Simulation summary

Within HSE06-D3(BJ)//r2SCAN+rVV10, the reaction B-N-H* + AlMe3 → B-N-AlMe2* + CH4 (next cycle's ligand exchange; following N-H* + BCl3 → N-BCl2* + HCl and then N-BCl2* + NH3 → N-BCl(NH2)* + HCl and then N-BCl(NH2)* + NH3 → N-B(NH2)2* + HCl; the grafted B is bonded to one NH of the surface) on β-Si3N4(0001) with 6.0 NH2 and 6.0 NH per nm² (1.50 nm² cell) (remark: r2SCAN+rVV10 missed its lab check on barriers) is found to have a reaction barrier with respect to the adsorbed initial state of 1.27 eV, an E$_{TS}$ relative to the separated reactants of -0.19 eV and a reverse energy barrier from the product state before desorption of 1.86 eV. Within rev-vdW-DF2//r2SCAN+rVV10, the etch step (*O)SiF3 + H2O(g) → *OH + SiF3(OH)(g) (H2O breaking the last Si-O back bond; once the site has reacted with 2 HF) on α-cristobalite SiO2(101) with 4.9 NH2 per nm² (1.63 nm² cell) (remark: r2SCAN+rVV10 missed its lab check on barriers; the surface is metastable, as it has a lower form) is found to have an activation energy E$_a$ with respect to the adsorbed reactant state of 1.18 eV, a barrier height relative to the separated reactants of 0.64 eV, a backward activation energy E$_a$,b (adsorbed products as reference) of 0.96 eV and a maximum energy increase from any state to any later state along the reaction path, counting desorption of 1.18 eV. The reaction AsH3(g) → AsH2* + H* (dissociative adsorption; AsH2 goes to the Si atom and H to the Ge atom) at the two atoms of one dimer (bare Si and bare Ge) on clean Si$_{0.5}$Ge$_{0.5}$(001)-(2×1), coherently strained to the Si lattice constant (−2.0%) (A = 2.36 nm² per surface cell) was studied in HSE06-D3(BJ)//r2SCAN+rVV10 (remark: r2SCAN+rVV10 missed its lab check on barriers; one random arrangement of the alloy), where its energy barrier measured from the adsorbed state equals 0.79 eV, its transition state energy with respect to the isolated reactants equals -0.35 eV and its reverse barrier equals 1.72 eV. Within r2SCAN+rVV10, the etch step CH3F(g) → CH3 (on 1 O) + F (on 1 Al) (CH3F breaking its C-F bond) on bare α-Al2O3(1-102) (1.22 nm² cell) (remark: not checked against measurements) is found to have an activation energy E$_a$ with respect to the adsorbed reactant state of 1.67 eV, a barrier height relative to the separated reactants of 0.74 eV and a reverse barrier of 2.43 eV. The etch step (*Si)GeBr3 + HBr(g) → *SiH + GeBr4(g) (HBr breaking the last Ge-Si back bond) on slab of Si(111) whose top-layer atoms are each capped with one H (simulation cell of 1.15 nm²) was studied in r2SCAN+rVV10 (remark: this method missed its lab check on barriers), where its activation energy E$_a$ with respect to the adsorbed reactant state equals 2.10 eV, its barrier height relative to the separated reactants equals 1.86 eV, its backward activation energy E$_a$,b (adsorbed products as reference) equals 2.15 eV and its maximum energy increase from any state to any later state along the reaction path, counting desorption equals 2.10 eV. Within rev-vdW-DF2//r2SCAN+rVV10, the etch step *Hf + *OH + HF(g) + NH3(g) → *Hf-F + H2O(g) + NH3(g) (HF turning OH into H2O, with NH3 as the proton's relay) on amorphous HfO2 with 6.7 OH per nm² (1.19 nm² cell) (remark: not checked against measurements; a higher saddle may lie on the way; one patch of a glass that a learned potential made; the saddle covers only a later part of the step) is found to have an activation energy referenced to the starting configuration of the path of 0.05 eV and a TS energy relative to separated reactants of -1.51 eV. Within HSE06-D3(BJ)//r2SCAN+rVV10 with a ωB97M-V cluster correction, the etch step (*Ge)GeI3 → *GeI + GeI2(g) (GeI2 leaving; once the site has reacted with 2 HI) on Ge(111) whose top-layer Ge atoms each carry one H (surface area of 1.25 nm² per cell) (remark: r2SCAN+rVV10 missed its lab check on barriers; the saddle may be that of another motion) is found to have a ΔE‡ of 0.64 eV, an energy barrier of the back reaction from an intermediate of 0.53 eV and a highest overall barrier between any state and a later state, with the desorption step counted of 0.84 eV.